DFT results

Crystal, Space group, Case, Theory, Result, experiment
orthorhombic AgAsSe2, "Pbam, #55", -, r2SCAN, formation energy -0.1 eV per atom, "AgAsSe2 (phase not stated): formation enthalpy -54.4 kJ/mol (298 K, EMF)"
orthorhombic Br2Cs2GeI4, "Imm2, #44", -, r²SCAN+rVV10, density 4.75 g/cm³; energy above competing phases 34 meV/atom; cohesive energy 2.65 eV/atom, -
Na3Sr9P7, P-6, -, r2SCAN, formation energy -1.1 eV per atom, -
tetragonal AlLiS2, "I-42d, #122", -, r²SCANh, calculated band gap 4.4 eV, -
Gd2AgAu2, I4mm, -, r2SCAN, formation energy -0.7 eV per atom, -
CaIn2Ge2, I4/mmm, -, r2SCAN, volume 25 Å³ per atom, -
La2GaMoO6, P21/c, -, r2SCAN, largest atomic moment 1.43 μB; magnetisation 0.00 T, -
rhombohedral MnS2, "R-3m, #166", -, r²SCAN+rVV10, formation energy -0.8 eV per atom, "MnS2 (hauserite, Pa-3): formation enthalpy -223.8 kJ/mol (298.15 K)"
TiRhZnAl, F-43m, -, r²SCANh, calculated band gap 0.4 eV, -
hexagonal F6HgPb2, "P-62c, #190", compare: mixture, PBE against the same mixture, energy in PBE above the mixture of its competing phases 30 meV per atom, -
orthorhombic BNTa3, "Pnma, #62", -, r2SCAN, calculated band gap 0.0 eV, -
CaZrO3, Cc, no spin, r2SCAN, density 4.57 g/cm³; cohesive energy 6.85 eV/atom, "CaZrO3 (perovskite type, Pnma): density 4.621 g/cm³ (X-ray cell volume)"